Calculated properties

the gas-phase reaction SiF3N(CH3)2 → SiF3NCH3 + CH3 was studied in RPBE//PBE0-D3(BJ), where its molar reaction enthalpy at 298 K equals 319.7 kJ mol⁻¹.

Within ωB97M-V//PBE0-D3(BJ), the gas-phase reaction CH3CH2CHCH2 → CH3CHCHCH2 + H (remark: not checked against measurements) is found to have a molar reaction enthalpy at 298 K of 350.2 kJ mol⁻¹.

the gas-phase reaction Ni(dmap)2 → NiH(dmap) + CH3N(CH3)CH2C(CH3)O (dmap: 1-dimethylamino-2-propoxide) was studied in CCSD(T)//PBE0-D3(BJ) (remark: not checked against measurements; a ground state's spin is unsure), where its molar reaction enthalpy at 298 K equals 270.4 kJ mol⁻¹.

Within r2SCAN-D4//PBE0-D3(BJ), the gas-phase reaction SiBr4 + NH3 → SiBr3(NH2) + HBr is found to have an enthalpy change of the reaction at 298 K of 13.0 kJ mol⁻¹.

the gas-phase reaction Si(NHMe)4 → SiH(NHMe)3 + HN=CH2 was studied in ωB97M(2)//PBE0-D3(BJ) (remark: not checked against measurements), where its enthalpy change of the reaction at 298 K equals 178.4 kJ mol⁻¹.

the gas-phase reaction Al(CH3CH(CH2)CH3)3 → Al(CH3CH(CH2)CH3)2(CH3) + CH3CHCH2 was studied in PBE0-D3(BJ) (remark: not checked against measurements), where its molar reaction enthalpy at 298 K equals 90.9 kJ mol⁻¹ and its ΔrS(298 K, 1 bar) equals 210 J/(mol K).

Within r2SCAN-D4//PBE0-D3(BJ), the gas-phase reaction SiH3(NEt2) + HF → SiH2F(NEt2) + H2 is found to have an enthalpy change of the reaction at 298 K of -150.4 kJ mol⁻¹.

Within PW6B95-D3(BJ)//ωB97X-D3(BJ), the gas-phase abstraction Ir(acac)(CO)2 + CH3 → Ir(CH3C(O)CHC(CH2)O)(CO)2 + CH4 (acac: acetylacetonate) (remark: the same calculation in ωB97M-V missed its lab check on transition metals' reaction enthalpies) is found to have a ΔH of reaction at 298 K of -52.7 kJ mol⁻¹.

Within ωB97M-V//ωB97X-D3(BJ), the gas-phase ligand exchange RhCl(CO)2 + AlI3 → RhI(CO)2 + AlClI2 (remark: not checked against measurements) is found to have a ΔH of reaction at 298 K of -40.0 kJ mol⁻¹, a Gibbs free energy of reaction at 100 °C and 1 bar of -43.6 kJ mol⁻¹, a Gibbs free energy of reaction at 200 °C and 1 bar of -44.7 kJ mol⁻¹, a Gibbs free energy of reaction at 300 °C and 1 bar of -45.8 kJ mol⁻¹ and a Gibbs free energy of reaction at 400 °C and 1 bar of -46.9 kJ mol⁻¹.

Within CCSD(T)//PBE0-D3(BJ), the gas-phase reaction SiHCl3 → SiCl3 + H (remark: not checked against measurements) is found to have a molar reaction enthalpy at 298 K of 388.1 kJ mol⁻¹.

the gas-phase reaction BHI2 → BHI + I was studied in RPBE//PBE0-D3(BJ) (remark: not checked against measurements), where its molar reaction enthalpy at 298 K equals 314.9 kJ mol⁻¹.

the gas-phase protolysis TiBr4 + HCOOH → Ti(HCOO)Br3 + HBr was studied in CCSD(T)//ωB97X-D3(BJ) (remark: the same calculation in ωB97M-V missed its lab check on transition metals' reaction enthalpies), where its ΔH of reaction at 298 K equals 21.5 kJ mol⁻¹.

Within PBE0-D3(BJ)//ωB97X-D3(BJ), the protolytic ligand substitution of WF6(g) with (CH3)2NNH2(g) that produces W(CH3N(CH3)NH)F5(g) and releases HF(g) (remark: the same calculation in ωB97M-V missed its lab check on transition metals' reaction enthalpies) is found to have a ΔH of reaction at 298 K of -11.5 kJ mol⁻¹.

Within CCSD(T)//ωB97X-D3(BJ), the gas-phase ligand-exchange reaction TaI5 + Al(CH3)3 → Ta(CH3)I4 + Al(CH3)2I (remark: not checked against measurements) is found to have a ΔH of reaction at 298 K of -32.5 kJ mol⁻¹.

Within ωB97M-V//PBE0-D3(BJ), the gas-phase reaction Hf(NMe2)3(NEtMe) → Hf(NHMe)(NMe2)3 + C2H4 (remark: not checked against measurements) is found to have an enthalpy change of the reaction at 298 K of 86.5 kJ mol⁻¹, a ΔrG (298 K, 1 bar) of 33 kJ mol⁻¹, a ΔrG (500 K, 1 bar) of -4 kJ mol⁻¹ and a ΔrG (700 K, 1 bar) of -40 kJ mol⁻¹.

the gas-phase reaction SiI3OH → SiI2O + HI was studied in optB88-vdW//PBE0-D3(BJ) (remark: not checked against measurements), where its molar reaction enthalpy at 298 K equals 211.2 kJ mol⁻¹.

Within ωB97M-V//PBE0-D3(BJ), the gas-phase reaction MoOCl4 → MoOCl3 + Cl is found to have a molar reaction enthalpy at 298 K of 181.2 kJ mol⁻¹.

the gas-phase reaction Mo(EtCp)2H2 + NH3 → Mo(EtCp)2H(NH2) + H2 was studied in ωB97M-V//PBE0-D3(BJ) (remark: not checked against measurements), where its enthalpy change of the reaction at 298 K equals 65.9 kJ mol⁻¹, its ΔrG (298 K, 1 bar) equals 75 kJ mol⁻¹, its ΔrG (500 K, 1 bar) equals 80 kJ mol⁻¹ and its ΔrG (700 K, 1 bar) equals 84 kJ mol⁻¹.

the gas-phase silylation Ir(acac)(cod) + Si2H6 → Ir(SiH3)(cod) + SiH3OC(CH3)(CHC(CH3)(O)) (acac: acetylacetonate, cod: 1,5-cyclooctadiene) was studied in PBE0-D3(BJ)//ωB97X-D3(BJ) (remark: not checked against measurements), where its ΔH of reaction at 298 K equals 124.3 kJ mol⁻¹.

the gas-phase reaction OCHNCO → HCO + NCO was studied in CCSD(T)//PBE0-D3(BJ) (remark: not checked against measurements), where its molar reaction enthalpy at 298 K equals 384.7 kJ mol⁻¹.

the gas-phase protolysis TiBr4 + HI → TiBr3I + HBr was studied in PBE0-D3(BJ)//ωB97X-D3(BJ) (remark: the same calculation in ωB97M-V missed its lab check on transition metals' reaction enthalpies), where its ΔH of reaction at 298 K equals 8.6 kJ mol⁻¹.

Within rev-vdW-DF2//PBE0-D3(BJ), the gas-phase reaction CH3CHNCH3 → CH3CHNCH2 + H (remark: not checked against measurements) is found to have a molar reaction enthalpy at 298 K of 360.2 kJ mol⁻¹.

the gas-phase reaction CHCCHCO → CHCCH + CO was studied in ωB97M-V//PBE0-D3(BJ) (remark: not checked against measurements), where its molar reaction enthalpy at 298 K equals 224.6 kJ mol⁻¹.

the gas-phase reaction Rh(allyl)(CO)2 + H2 → RhH(CO)2 + propene was studied in ωB97M-V//PBE0-D3(BJ) (remark: not checked against measurements), where its enthalpy change of the reaction at 298 K equals 99.4 kJ mol⁻¹, its ΔrG (298 K, 1 bar) equals 77 kJ mol⁻¹, its ΔrG (500 K, 1 bar) equals 62 kJ mol⁻¹ and its ΔrG (700 K, 1 bar) equals 48 kJ mol⁻¹.